Computed values

According to WC, smithsonite (zinc carbonate) [R-3c] has a directional harmonic mean hole mass ⟨1/mh*⟩⁻¹ of 1.666 m_e.